Simulation summary

formula & symmetry & functional & density of states within about 0.2 eV of the Fermi level [states/eV per atom] \\
\hline
orthorhombic WN & Pnma, no. 62 & SCAN & 0.383 \\